First-principles data

Q: What does ωB97M-V//r2SCAN+rVV10 give for bis(ethylcyclopentadienyl)ruthenium adsorbed on a full inhibitor layer of bis(dimethylamino)dimethylsilane (bound by SiMe2(NMe2)2 + H* → SiC4H12N* + C2H7N; 2.1 per nm²), less one molecule per cell, on amorphous SiO2 with 4.1 OH per 100 Å² of surface (1.45 nm² supercell) (remark: not checked against measurements; one patch of a glass that a learned potential made; the reference layer relaxed to a lower form; the slab has a lower form)?
A: The adsorption energy of the intact molecule, negative when bound is -1.12 eV.

Q: What does ωB97X-D3(BJ) give for the transition state for the gas-phase ligand-exchange reaction BBr3 + Zn(C2H5)2 → BBr2CH2CH3 + Zn(C2H5)Br (singlet PES)?
A: The length of the B-Br bond being cleaved is 1.94 Å, the breaking-bond B-Br MBO is 1.20, the length of the Zn-C bond being cleaved is 2.01 Å, the breaking-bond Zn-C MBO is 0.84, the r_B–C (forming bond) is 2.60 Å and the Mayer bond order of the forming B-C bond is 0.17.

Task: estimate the scalar-relativistic r2SCAN result for the Ru–In pair (neutral atoms, isolated) (state: lowest found, energy reference: free atoms) (remark: not checked against measurements).
Answer: interatomic potential at 1.4 Å 42.61 eV, interatomic potential at 1.5 Å 27.56 eV, interatomic potential at 1.6 Å 17.57 eV, interatomic potential at 1.8 Å 5.971 eV, interatomic potential at 2 Å 0.864 eV and interatomic potential at 2.2 Å -1.159 eV

Task: estimate the harmonic transition-state theory on RPBE//rev-vdW-DF2 result for the reaction HN(CH3)2* → N(CH3)2* + H* on Si-terminated C49-TiSi2(021) (axes a < c < b).
Answer: log10 of the forward rate constant in s⁻¹ at 200 °C 1.7, log10 of the forward rate constant in s⁻¹ at 300 °C 3.6, log10 of the forward rate constant in s⁻¹ at 400 °C 5.0, lg(k_rev/s⁻¹) at 300 °C, site-normalised, unit coverages 2.4 and reactive sticking coefficient at 300 °C (log10) -10.0

Task: estimate the r2SCAN with a full core hole result for an O atom (neighbours Ga at 1.84 Å (which has 4 O), Ga at 1.89 Å (5 O), In at 2.14 Å (6 O)) in a-InGaZnO4 (sample 7, generated by quenching, no defect introduced, smeared by 1 eV, energy axis anchored to the peak position measured for ZnO) (remark: not checked against measurements; a learned potential made the glass).
Answer: O K-edge absorption cross section at the 1st of 3 peaks 1.19 Mb, peak absorption cross section at the oxygen K edge (2nd peak out of 3) 0.80 Mb and σ_peak (O K-edge XAS, peak 3 of 3) 0.55 Mb

Q: What does HSE06 on r2SCAN geometries give for an O atom (bonded to 2 In and 1 Zn; 3.97 Å from the defect) at interstitial H (charge +1; as a hydroxyl; nearest metals Zn at 2.5 Å, In at 2.7 Å, Ga at 2.8 Å, Ga at 3.0 Å and In at 3.1 Å) in amorphous mixed oxide of indium, gallium and zinc in the atomic proportions 3:1:2 (remark: such values missed their lab check; a learned potential made the glass; the structure isn't a minimum in HSE06)?
A: The ¹⁷O C_Q is 5.87 MHz.

Q: What does ωB97M-V without VV10//ωB97X-D3(BJ) give for gaseous CHFCl2 (name: dichlorofluoromethane)?
A: The electric dipole moment is 1.26 D and the average static electronic dipole polarizability is 6.58 Å3.

Task: estimate the transition-state theory on rev-vdW-DF2//r2SCAN+rVV10 (no better than guessing on published processes) result for the initial uptake of bis(tert-butylimido)bis(dimethylamido)molybdenum after the inhibitor bis(dimethylamino)dimethylsilane (100 Pa; a full layer wherever it stays) on bare Mo(110) surface relative to amorphous SiO2 with 4.1 OH nm⁻² (precursor partial pressure 10 Pa) (remark: this method missed its lab check on sticking probabilities; first steps on ideal surfaces, not a film's selectivity; one patch of a glass that a learned potential made; the slab has a lower form; this approach missed its lab check on selectivity; uptake on Mo(110) is rough; uptake on SiO2 is rough).
Answer: base-10 logarithm of the uptake rate on Mo(110) relative to SiO2 at 150 °C -27.3 and base-10 logarithm of the uptake rate on Mo(110) relative to SiO2 at 250 °C -21.7

Q: What does r2SCAN give for the Σ53 (720)[001] symmetric tilt grain boundary in fcc Rh (remark: this method missed its lab check)?
A: The γGB is 1.679 J m⁻² and the excess volume per unit interface area is 0.35 Å.

Task: estimate the ωB97X-D3(BJ) result for gaseous Te(iPr)⁻ (singlet, anion of: isopropyltellurium).
Answer: Hirshfeld charge on Te -0.66 e and Hirshfeld (stockholder) charge of the propan-2-yl group -0.34 e

Task: estimate the PBEsol on r2SCAN+rVV10 geometries result for perovskite SrTiO3 with 1 Ba for Sr in 4 formula units ((110) film at 0% biaxial strain, space group Pm, pseudocubic axes a ≤ b) (remark: this method missed its lab check; for one orientation of the dopants).
Answer: electronic contribution to the permittivity along a 6.18, optical dielectric constant along the b axis 6.18 and clamped-ion dielectric constant in the c direction 6.23

Q: What does detailed balance with unit sticking on optB88-vdW//rev-vdW-DF2 give for N(CH3)3 adsorbed on the Ru (0001) facet (remark: the same calculation in rev-vdW-DF2 missed its lab check on binding energies)?
A: The desorption rate constant at 200 °C, log10(k/s⁻¹) is 3.3, the desorption rate constant at 300 °C, log10(k/s⁻¹) is 5.7 and the desorption rate constant at 400 °C, log10(k/s⁻¹) is 7.3.

Task: estimate the ωB97M-V//ωB97X-D3(BJ) result for the vapor-phase conversion of SiH2Cl2 and AlH3 into SiH3Cl and AlH2Cl by exchange of ligands.
Answer: Eckart κ(T) for the highest transition state at T = 100 °C 1, Eckart κ(T) for the highest transition state at T = 200 °C 1, Eckart κ(T) for the highest transition state at T = 300 °C 1 and Eckart κ(T) for the highest transition state at T = 400 °C 1

Task: estimate the HSE06 result for a Si vacancy near the interface of HfO2/SiO2 on Si0.75Ge0.25(001) strained to Si (1.7 Å into the Si0.75Ge0.25 from interface 1, the upper (001) face of Si0.75Ge0.25 against SiO2, at a site bonded to 1 Ge + 3 Si, Fermi level at the VBM of Si0.75Ge0.25, against Si) (remark: one site in one model; includes a wider rearrangement of the stack; not checked against measurements).
Answer: formation energy of the defect with charge q = -1 3.68 eV

Q: What does transition-state theory on RPBE with r2SCAN+rVV10's prefactor give for a single Cu adatom at a close-packed step on Cu(100) with Si in every other edge site (remark: the same calculation in r2SCAN+rVV10 missed its lab check on barriers; the added element's arrangement is assumed)?
A: The hopping rate per path along the step edge, at its foot, at 25 °C is 1.8e+06 s⁻¹, the hopping rate per path along the step edge, at its foot, at 100 °C is 3.3e+07 s⁻¹, the hopping rate per path along the step edge, at its foot, at 250 °C is 9.1e+08 s⁻¹ and the hopping rate per path along the step edge, at its foot, at 400 °C is 5.7e+09 s⁻¹.

Q: What does HSE06 ΔSCF on r2SCAN geometries give for the Ti_Si–V_N pair in β-silicon nitride (charge +1, on the N site with 3 Si at 1.73 Å, atom: Si with 3 N at 1.72 to 1.76 Å, 1.7 Å from the defect) (remark: such values missed their lab check; the frozen core may make Si's shifts 10 to 20% too large)?
A: The Si 2p XPS chemical shift relative to the defect-free host is 0.46 eV.

Q: What does PBEsol give for substitutional Er on the C site in 4H-SiC (4H, C(k) site, q = +2, 1 unpaired e⁻, off-center Er) (remark: from a small supercell, whose images affect the defect strongly)?
A: The Er···Si contact distance for the 3rd to 4th closest of the Si atoms adjacent to Er or to its site before relaxation is 2.66 Å and the Er–Si stretching force constant for the 3rd to 4th nearest Si among the neighbors of Er and of its initial site is 7.5 eV/Å².

Task: estimate the ωB97M-V//r2SCAN+rVV10 result for C2H4/Ge(100)-p(2×2), clean surface with buckled dimers (undissociated, 0.78 molecules/nm²) (remark: the same calculation in r2SCAN+rVV10 missed its lab check).
Answer: adsorption energy E_ads (negative = exothermic) -1.42 eV

Q: What does PBE0-D3(BJ) on r2SCAN+rVV10 geometries give for the reaction Si-O + HF → Si-F + H-O of one molecule with one Si-O bond in amorphous Si-O-C network in which 9% of the atoms are C and none are H (model stoichiometry Si42C10O64) (at one 1.68 Å bond selected for a low product energy, attacked Si coordinated by 3 O and 1 C, leaving O by 2 Si, Si–O–Si angle 125°) (remark: the same calculation in r2SCAN+rVV10 missed its lab check on reaction energies; the glass is a bond-switching model)?
A: The energy of reaction from the separated gas molecule and glass, negative when energetically favored is -1.91 eV.

Task: estimate the harmonic transition-state theory on optB88-vdW//rev-vdW-DF2 result for the decomposition of chemisorbed or physisorbed AlClI to surface-bound AlCl and I on Al/Rh-terminated RhAl(110) (remark: the same calculation in rev-vdW-DF2 missed its lab check on barriers; a pose with a barely broken bond is lower; DFT didn't follow the whole path).
Answer: log10 of the forward rate constant in s⁻¹ at 200 °C 11.8, log10 of the forward rate constant in s⁻¹ at 300 °C 11.9 and log10 of the forward rate constant in s⁻¹ at 400 °C 11.9

Task: estimate the LDA result for Ca-doped, O-deficient tetragonal Hf0.5Zr0.5O2 (P42/nmc) with Ca on 6.25% of cation sites and compensating vacancies on 3.12% of O sites (in-plane lattice fixed to the polar phase's (111) plane at 0% biaxial strain, most stable orientation of this phase, one Hf15Zr15Ca2O62 special quasirandom structure) (remark: not checked against measurements; the tetragonal cell is distorted, and is tetragonal only on average).
Answer: smallest pseudocubic lattice constant 5.043 Å, intermediate pseudocubic lattice constant 5.055 Å and largest pseudocubic lattice parameter 5.119 Å

Q: What does HSE06 on r2SCAN geometries give for an O atom (bonded to 4 In; 3.02 Å from the defect) at an O vacancy holding one H (charge +1; as H on metal; the missing O was bonded to 3 In; nearest metals In at 1.6 Å, In at 2.2 Å, In at 2.4 Å, In at 3.1 Å and In at 3.8 Å) in a-In2O3 (remark: such values missed their lab check; a learned potential made the glass; includes a lasting rearrangement of the glass)?
A: The ¹⁷O C_Q is 2.23 MHz.

Task: estimate the ωB97M-V//ωB97X-D3(BJ) result for the gas-phase dissociation SiMe3(NEt2)⁺ → SiMe3 + NEt2⁺ (rearranged) (remark: not checked against measurements).
Answer: 0 K dissociation energy 1.82 eV

Task: estimate the rev-vdW-DF2 result for cyclo[CCHCHCHCHCH]_ad + O_ad → cyclo[CCCHCHCHCH]_ad + OH_ad on the (211) surface of Ir (remark: this method missed its lab check).
Answer: reaction barrier referenced to the separately adsorbed reactants 1.60 eV

Q: What does PBEsol give for tetragonal (P42/nmc) Hf0.5Zr0.5O2 with Ga on 12.5% of the cation sites and Ta on 12.5% of the cation sites (stress-free, one quasi-random Hf12Zr12Ga4Ta4O64 cell) (remark: the same calculation in r2SCAN+rVV10 missed its lab check)?
A: The energy above the polar orthorhombic phase (Pca2_1) is -6.8 meV per formula unit.

Q: What does transition-state theory on r2SCAN+rVV10 give for the reaction Si-O + NH3 → Si-NH2 + H-O of one molecule with one Si-O bond in Si2N2O (amorphous) (at a typical Si–O–Si linkage of 163°, breaking bond 1.61 Å, target Si bonded to 1 O and 3 N, leaving O to 2 Si) (remark: not checked against measurements; a learned potential made the glass; other bonds change too; may be several orders of magnitude too high; the highest of 2 saddles; includes the molecule's move from another atom, where it may react more easily; a higher saddle may lie on the way; no tunnelling or back reaction)?
A: The decadic logarithm of the rate coefficient in s⁻¹ for a molecule in the site neighbouring the bond at 25 °C is -46.4.

Q: What does r2SCAN ΔSCF give for H_i in bixbyite scandium oxide (charge -1, atom: O with 4 Sc at 2.03 to 2.14 Å, 2.3 Å from the defect) (remark: such values missed their lab check)?
A: The O 1s XPS chemical shift relative to the defect-free host is -0.36 eV, the initial-state contribution to the O 1s core-level shift relative to the perfect crystal is -0.34 eV and the final-state contribution to the O 1s core-level shift relative to the perfect crystal is -0.02 eV.

Task: estimate the scalar-relativistic r2SCAN result for the I–Pt pair (neutral atoms, isolated) (lowest electronic state found, interaction energy divided by the bare nuclear Coulomb repulsion) (remark: not checked against measurements; lacks spin-orbit coupling, which matters here).
Answer: screening function at an interatomic distance of 1.2 Å 0.00274, screening function at an interatomic distance of 1.3 Å 0.00189, screening function at an interatomic distance of 1.4 Å 0.00128, screening function at an interatomic distance of 1.5 Å 0.000844, screening function at an interatomic distance of 1.6 Å 0.000536 and screening function at an interatomic distance of 1.8 Å 0.000163

Task: estimate the LDA result for ZrO2 (polar orthorhombic, Pca2_1) co-doped with Y on 6.25% and Gd on 6.25% of cation sites, with charge-compensating vacancies on 3.12% of the O sublattice (fully relaxed Zr28Y2Gd2O62 supercell, one special quasi-random structure) (remark: a more distorted form of the stress-free polar phase is lower).
Answer: ⟨ε^S⟩, static relative permittivity 30.7, εaa(0) at fixed strain, a being the long axis 20.7, ε22(0), electronic plus ionic, at fixed strain 26.3 and static dielectric constant along the polar c axis at fixed strain 45.0

Task: estimate the r2SCAN+rVV10 result for the reaction O-H* + O-MoO2Cl* → (O)2MoO2* + HCl (later ligand exchange; following O-H* + MoO2Cl2 → O-MoO2Cl* + HCl; the grafted Mo is bonded to two O and one OH of the surface) on hydroxylated m-HfO2(001) with 7.6 bridging OH groups per nm² (1.06 nm² surface cell).
Answer: zero-point energy correction to the reaction energy to the separated products -0.15 eV

Q: What does rev-vdW-DF2 give for the band of the Si-O stretch of O bonded to Mo and Si (mixed with the Mo-O stretch of O bonded to Mo and Si; bend of OH bonded to Si; one mode per cell) at the reacting site after the step O-H* + MoO2Cl2 → O-MoO2Cl* + HCl on (OH + H)/Si(100)-(2×1) with one pair on every dimer and all pairs oriented alike along the row (cell area 1.2 nm²) (remark: the product may have lower forms)?
A: The harmonic vibrational frequency is 833 cm^-1.

Q: What does PBEsol on r2SCAN+rVV10 geometries give for a shorted capacitor of polar (Pca21) Hf0.5Zr0.5O2 (111) between Ru(0001) electrodes (6 cation planes thick, ordered alloy, hcp Ru strained to fit the film, abrupt single-domain model, polarization counted from cubic fluorite, polarized from bottom to top, with one O vacancy just under cation plane 2 from the bottom (by its place in the cubic fluorite), on a site that is threefold in the bulk, one per 45 Å², neutral cell) (remark: not checked against measurements; the defect is spread over several sites)?
A: The vacancy creation energy referred to O2 at 0 K, with no correction is 4.78 eV.